cobaltous carbonate [R-3c, No. 167] / HSEsol / spin magnetic moment μ_S on the cobalt atom: 2.63 Bohr magnetons